DFT results

rhombohedral Lu2PBi in R-3m, rhombohedral, (11-20) face, 8.0 Å film
functional: GGA-PBEsol
work function: 4.00 eV

tetragonal Na6AsPSe8 in P-4, tetragonal
functional: HSE06@PBE
calculated band gap: 1.51 eV

orthorhombic Sc3RuC4 in Immm, orthorhombic, (100) face, 8.2 Å film
functional: GGA-PBEsol
calculated band gap: 0.00 eV

CdSb-type ZnAs, (010) face, 3.7 Å film
functional: HSE06@PBE
electron affinity: 3.41 eV